Within PET-MAD-S 1.6 (machine-learned potential), Y2Se3 (space group C2/c) (remark: without LO-TO splitting) is found to have a highest optical phonon frequency at Γ of 230 cm-1. La3O4Br (space group P4/mmm) was studied in HSE, where its calculated minimum direct band gap equals 4.211 eV. Within Stillinger-Weber (force field), Hg4Zn2S3Se3 (space group P3m1) ((0001) in-plane biaxial strain of -0.75%) is found to have a volume per atom of 24.5 Å³ per atom. TaCu3 (space group Pm-3m) was studied in HSE12 (remark: without LO-TO splitting), where its highest optical phonon frequency at Γ equals 147 cm-1. LaAl2Si2 (space group P-3m1) (+3% biaxial strain in the (0001) plane, other dimensions held) was studied in r²SCAN, where its frequency of the lowest Γ-point optical mode (negative values denote imaginary frequencies) equals 126.0 cm-1. Within optB88-vdW, MgYAgAu (space group I4/mmm) is found to have a volume per atom of 20.8 Å³ per atom. Sn3CGe2 (space group I-4m2) was studied in HSE12s, where its volume per atom equals 23.8 Å³ per atom. GaSb3Se4Te2 (space group R3m) (+1.6% biaxial strain in the (0001) plane, other dimensions held) was studied in BEEF-vdW, where its calculated minimum direct band gap equals 0.421 eV. C4O6 (space group P21/c) was studied in HSE06+D3(BJ), where its calculated minimum direct band gap equals 5.050 eV. Within GGA-PBEsol, Ag2Al (space group P-62m) is found to have a ΔEf of -0.12 eV atom⁻¹. Fr6Se2IBr (space group P-6m2) ((0001) in-plane biaxial strain of -2%) was studied in r²SCAN, where its calculated band gap equals 1.90 eV. Within GGA-PBEsol, Li2TiN2 (space group P-3m1) (+2.4% strain along [1-100], no Poisson relaxation) is found to have a calculated band gap of 0.83 eV. CrB-type VB ((100) in-plane biaxial strain of +1.2%) was studied in r²SCAN, where its d_max from B to its first coordination shell equals 1.803 Å and its strain perpendicular to the (100) plane equals -0.606 %. Within r²SCAN, Zn3Al2S5Se (space group R3) (-1.5% (0001) biaxial strain, out-of-plane dimension fixed) (remark: without LO-TO splitting) is found to have a highest optical phonon frequency at Γ of 445 cm-1. Within WC, KAlPH (space group P6_3mc) is found to have a calculated minimum direct band gap of 2.771 eV. Sr2NaO2Br (space group R-3m) was studied in HSE, where its calculated minimum direct band gap equals 3.626 eV. HgZn3S2Te2 (space group R3m) was studied in r2SCAN+SOC (remark: doubtful: it includes the strain energy of another functional's geometry), where its ΔEf equals -0.57 eV atom⁻¹. CsIrO2 (space group R-3m) was studied in SevenNet-l3i5 (machine-learned potential), where its arithmetic mean of the Voigt and Reuss shear moduli equals 51.21 GPa, its Young's modulus (Voigt–Reuss–Hill average) equals 134.0 GPa, its elastic stiffness constant C11 equals 270.8 GPa, its elastic stiffness constant C12 equals 111.0 GPa, its elastic stiffness constant C13 equals 53.61 GPa and its elastic stiffness constant C33 equals 144.4 GPa. Within Hartree-Fock+SOC, LuZnPO (space group R-3m) is found to have a calculated band gap of 7.38 eV. YMn2SiP (space group I4mm) was studied in r²SCAN, where its magnetization M equals 0.84 μB per atom. Within r²SCAN, Ba2BiSbO6 (space group C2/m) (+3% uniaxial strain along [100]) is found to have a d_max from O to its first coordination shell of 2.015 Å and an average strain perpendicular to the loading direction of -0.826 %. Ni2Pt2Al (space group C2/m) was studied in r²SCAN, where its volume per atom equals 13.0 Å³ per atom. Sr6Ir3ZnCd2 (space group Cm) was studied in r²SCAN, where its longitudinal wave speed cL in a polycrystal equals 2.521 km/s, its polycrystalline transverse sound velocity equals 1.206 km/s and its θD from elastic constants equals 123.5 K. Within r²SCAN, Rb3InP2 (space group Ibam) is found to have a volume per atom of 34.7 Å³ per atom.